| compound | system | functional | remark | mean metal–ligand bond distance ⟨d⟩ in metal layer 1 numbered from the termination with the higher vacuum level [Å] | mean metal–ligand bond distance ⟨d⟩ in metal layer 2 numbered from the termination with the higher vacuum level [Å] | mean metal–ligand bond distance ⟨d⟩ in metal layer 3 numbered from the termination with the higher vacuum level [Å] | mean metal–ligand bond distance ⟨d⟩ in metal layer 4 numbered from the termination with the higher vacuum level [Å] | mean metal–ligand bond distance ⟨d⟩ in metal layer 5 numbered from the termination with the higher vacuum level [Å] | mean metal–ligand bond distance ⟨d⟩ in metal layer 6 numbered from the termination with the higher vacuum level [Å] |
|---|---|---|---|---|---|---|---|---|---|
| free-standing (011) slab of monoclinic (P21/c) Hf<sub>0.5</sub>Zr<sub>0.5</sub>O<sub>2</sub> with 8 cation layers | alternating Hf and Zr planes, -1.5% biaxial strain, clean surfaces | r2SCAN+rVV10 | not checked against measurements | 2.069 | 2.110 | 2.130 | 2.128 | 2.128 | 2.130 |